monoclinic Al$_{6}$Ga$_{2}$P$_{7}$N in Cm, +3% [001]/[010] shear strain by GGA-PBE -> calculated smallest direct gap 0.596 eV